{"compound": "single W adatom on Ta-substituted Mo(110) (Ta in 1/4 of the top layer)", "method": "r2SCAN+rVV10", "remark": "the added element's arrangement is assumed", "shortest distance to an Mo atom at the transition state of the lowest-barrier hop [Å]": 2.31, "transition-state height above the clean surface's topmost atom, for the lowest-barrier hop [Å]": 1.82, "q_Bader(TS), lowest-barrier hop [e]": -0.29, "adatom local spin magnetic moment, magnitude, by Hirshfeld analysis at the saddle of the minimum-barrier hop [μB]": 0.00}